| crystal | case | functional | remark | result |
|---|---|---|---|---|
| amorphous-phase GeS2 | reaction Ge-S + HBr → Ge-Br + H-S of one molecule with one Ge-S bond, at one 2.35 Å bond picked for a low transition state, with the attacked Ge bonded to 2 S, and the leaving S to 2 Ge at an angle of 83° to the bond | r²SCAN+rVV10 | this method missed its lab check on reaction energies; a learned potential made the glass | energy of reaction from the separated gas molecule and glass, negative when energetically favored -0.89 eV |
| Mo(N(CH3)2)4 adsorbed on Si-terminated tetragonal MoSi2(112) precovered with 4.8 H per nm² | 1.65 nm² cell | rev-vdW-DF2 | - | shortest Mo-Mo bond length at the adsorbate/surface interface 2.80 Å; shortest Mo-Si distance (adsorbate Mo, surface Si) 2.89 Å; shortest N-Si distance (adsorbate N, surface Si) 1.84 Å; longest molybdenum-nitrogen bond length in the adsorbate 2.39 Å; longest carbon-nitrogen bond length in the adsorbate 1.49 Å |